Calculated properties

## trigonal Ba3 Hf2 O9 Sn1 (P-3m1)
HSE06 results
calculated bandgap energy: 5.92 eV

## rhombohedral Br2 Sr2 Te1 (R-3m), uniaxial strain ε = +0.75% along [0001]
rVV10 results
calculated bandgap energy: 2.66 eV

## trigonal Ga2 Mg2 S3 Te2 (P-3m1), cell parameters taken from Mg2Al2S3Te2
rev-vdW-DF2 results
calculated bandgap energy: 1.11 eV

## tetragonal Al2 Ga1 In1 N4 (P-42m)
vdW-DF results
calculated bandgap energy: 1.84 eV

## tetragonal Cu1 Li1 Mg1 Se4 Sn1 (I-4)
r2SCAN50 results
calculated bandgap energy: 4.53 eV

## monoclinic Bi1 O5 V1 (C2/c), biaxially strained by +0.75% in the (001) plane
HSE06 results
calculated bandgap energy: 2.19 eV

## Cu2Ga2STe3 (C2), +2% biaxial strain in the (001) plane, other dimensions held
PBEsol results
calculated bandgap energy: 0.21 eV

## zinc-blende InP
DD-RSH-CAM results
calculated bandgap energy: 1.35 eV
experimental value: band gap 1.35 eV (sphalerite, at Γ)

## orthorhombic Pb1 Si3 (Fmm2), cell parameters taken from SnSi3
HSE06 results
remark: doubtful
calculated bandgap energy: 0.25 eV

## monoclinic As2 S1 Se2 (C2/m)
HSE06+D3(BJ) results
calculated bandgap energy: 1.12 eV
experimental value: As2 S1 Se2 (amorphous): optical gap 1.62 eV (298 K, glass; edge at 15% transmission, 0.178 cm thick (absorption about 8 cm-1), optical transmission)

## LaCu2Ga3 (P6/mmm), -0.8% biaxial strain in the (10-10) plane
r2SCAN results
calculated bandgap energy: 0.00 eV

## tetragonal Ag1 K1 Se1 (P4/nmm), +3.6% shear deformation between [001] and [110]
DD-r2SCANH results
calculated bandgap energy: 1.90 eV